DFT results

Q: What does r²SCAN+rVV10 give for Ga₃Al₂P₂Sb₃ [R3m, No. 160]?
A: The average volume per atom is 25.1 A^3/atom.

Task: estimate the r²SCAN+SOC result for Cd₄Bi [P-3m1, No. 164].
Answer: average volume per atom 24.7 A^3/atom

Task: estimate the PET-MAD-S 1.6 (machine-learned potential) result for BSi2P [I-42d] (at 8 GPa).
Answer: average volume per atom 14.3 A^3/atom

Q: What does HSE06 give for BaMgAg2In [I-4m2]?
A: The average volume per atom is 27.2 A^3/atom.